First-principles data

Within LDA, Ir3VTi4 (space group I4/mmm) (remark: doubtful: it includes the strain energy of another functional's geometry) is found to have a ΔEf of -0.79 eV atom⁻¹.
SnMn3Ge2 (space group P6/mmm) was studied in SevenNet-l3i5 (machine-learned potential), where its ΔEf equals -0.11 eV atom⁻¹.
Within HSE06, Cs2Mg2CuAgSe4 (space group C2/m) is found to have a ΔEf of -1.11 eV atom⁻¹.
Ga2S5 (space group C2/m) was studied in r²SCAN+rVV10, where its ΔEf equals -0.51 eV atom⁻¹.
In4N2PBi (space group P3m1) was studied in PBEsol, where its ΔEf equals 0.14 eV atom⁻¹.
Within PBEsol, VZrHfN3 (space group P-6m2) is found to have a ΔEf of -1.51 eV atom⁻¹.
Mo2LaSi2C (space group P4/mmm) was studied in r2SCAN, where its ΔEf equals -0.53 eV atom⁻¹.
NiPtRuW (space group I-4m2) was studied in PET-OMat-S (machine-learned potential), where its ΔEf equals -0.16 eV atom⁻¹.
MgCd2Zn3O6 (space group R3) was studied in HSE06, where its ΔEf equals -1.53 eV atom⁻¹.
Within RPA@r²SCAN, AlNiAuTi (space group F-43m) is found to have a ΔEf of -0.44 eV atom⁻¹.
Al8Ti3Y (space group R3m) was studied in MACE-MPA-0 (machine-learned potential), where its ΔEf equals -0.35 eV atom⁻¹.
Ga2CuAg (space group I4/mmm) was studied in HSE06 (remark: doubtful: it includes the strain energy of another functional's geometry), where its ΔEf equals 0.03 eV atom⁻¹.
RhSrF6 (space group R-3) was studied in PBEsol, where its ΔEf equals -2.44 eV atom⁻¹.
AgLiSe (space group F-43m) was studied in PBEsol, where its ΔEf equals -0.56 eV atom⁻¹.
Pb5SnTe6 (space group P-31m) was studied in r2SCAN, where its ΔEf equals -0.42 eV atom⁻¹.
CsMg2Cd2P3 (space group P4mm) was studied in r2SCAN, where its ΔEf equals -0.55 eV atom⁻¹.
Within HSE06, Cs2Ti2O5 (cesium dititanate) (space group C2/m) (remark: doubtful: it includes the strain energy of another functional's geometry) is found to have a ΔEf of -2.76 eV atom⁻¹.
Within r2SCAN, Rh2RuHfB (space group P4/mmm) is found to have a ΔEf of -0.71 eV atom⁻¹.
Zr2SnGeO8 (space group Cmmm) was studied in rSCAN, where its ΔEf equals -2.79 eV atom⁻¹.
Within HSE06, Ga3Ni2Co (space group P4/mmm) is found to have a ΔEf of -0.31 eV atom⁻¹.
PtZr2S4Se2 (space group P3m1) was studied in optB88-vdW (remark: doubtful: it includes the strain energy of another functional's geometry), where its ΔEf equals -1.26 eV atom⁻¹.
Within rSCAN, MgBeGeSiAs4 (space group I-4) (remark: doubtful: it includes the strain energy of another functional's geometry) is found to have a ΔEf of -0.29 eV atom⁻¹.
Pt3PdHf2 (space group P4mm) was studied in PBEsol, where its ΔEf equals -0.98 eV atom⁻¹.
AlGa2PTe3 (space group Cm) was studied in vdW-DF3-opt1, where its ΔEf equals -0.34 eV atom⁻¹.